Simulation summary

MACE-MPA-0 (machine-learned potential) predicts that BiIn3O6 (R3) ((11-20) in-plane biaxial strain of +2%) has an energy relative to the unstrained cell of 6.014 meV/atom and a mean in-plane stress, positive in tension of 3.347 GPa.
PET-OMat-S (machine-learned potential) gives Cs4PbSnSe6 (Cm) ((001) in-plane biaxial strain of +2%) an energy relative to the unstrained cell of 1.782 meV/atom and a mean in-plane stress, positive in tension of 0.315 GPa.
SevenNet-0 (machine-learned potential) gives GaAl2P2As (Cm) (+1% biaxial strain in the (001) plane) an energy relative to the unstrained cell of 1.902 meV/atom and a mean in-plane stress, positive in tension of 1.403 GPa.
PET-OMat-S (machine-learned potential) gives WPt6Al6 (Cm) ((001) in-plane biaxial strain of -2%) an energy relative to the unstrained cell of 8.160 meV/atom and a mean in-plane stress, positive in tension of -3.479 GPa.
r²SCAN predicts that Ga2AlPAs2 (I-4m2) ((001) in-plane biaxial strain of +2%) has an energy relative to the unstrained cell of 6.825 meV/atom and a mean in-plane stress, positive in tension of 2.441 GPa.
GGA-PBEsol gives ordered InSbSe1.5Te1.5 (Imm2) ([001] axis strained uniaxially by -2%) an energy relative to the unstrained cell of 1.313 meV/atom and a uniaxial stress, positive in tension of -0.793 GPa.
PET-OMAD-S+D3(BJ) (machine-learned potential) gives ordered MoS1.75Se0.25 (Cm) ((100) in-plane biaxial strain of +1.6%) an energy relative to the unstrained cell of 7.238 meV/atom and a mean in-plane stress, positive in tension of 4.322 GPa.
rigid-ion Morse (force field) predicts that Fe2O3 (iron(III) oxide) (R-3c) ((0001) in-plane biaxial strain of +2%) has an energy relative to the unstrained cell of 9.296 meV/atom and a mean in-plane stress, positive in tension of 7.689 GPa.
GGA-PBEsol predicts that beta-GaAlO3 ([001]–[010] shear strain: +5.4%) has an energy relative to the unstrained cell of 5.062 meV/atom and a shear stress of 3.002 GPa.
GGA-PBE gives Ga-jadeite (NaGaSi2O6) (under uniaxial strain of +2.25% in the [010] direction, other dimensions fixed) an energy relative to the unstrained cell of 2.725 meV/atom and a uniaxial stress, positive in tension of 3.884 GPa.
MACE-MPA-0 (machine-learned potential) gives SnPbGe2 (P-4m2) ((110) in-plane biaxial strain of -1.5%) an energy relative to the unstrained cell of 1.833 meV/atom and a mean in-plane stress, positive in tension of -0.655 GPa.
GGA-PBEsol predicts that a sheet of Sb2STe2 (+1.5% biaxial strain in its plane) has an energy relative to the unstrained cell of 3.311 meV/atom and a mean in-plane stress, positive in tension of 1.199 N/m.
SevenNet-0+D3(BJ) (machine-learned potential) predicts that Mo2SSeTe2 (P3m1) (+1.5% biaxial strain in the (0001) plane, other dimensions held) has an energy relative to the unstrained cell of 6.221 meV/atom and a mean in-plane stress, positive in tension of 3.002 GPa.
SevenNet-0 (machine-learned potential) predicts that In2AlN3 (Cmc2_1) ((100) in-plane biaxial strain of +0.75%) has an energy relative to the unstrained cell of 1.416 meV/atom and a mean in-plane stress, positive in tension of 2.115 GPa.
r²SCAN gives ordered Sc0.5In0.5N (P4/mmm) ([001] axis strained uniaxially by +1%) an energy relative to the unstrained cell of 0.809 meV/atom and a uniaxial stress, positive in tension of 2.321 GPa.
GFN1-xTB (tight binding) predicts that a 2D slab of ordered Ta0.5Nb0.5MoSe4 (+1.5% in-plane uniaxial strain perpendicular to the shortest lattice vector, other dimensions fixed) has an energy relative to the unstrained cell of 1.593 meV/atom and a uniaxial stress, positive in tension of 1.044 N/m.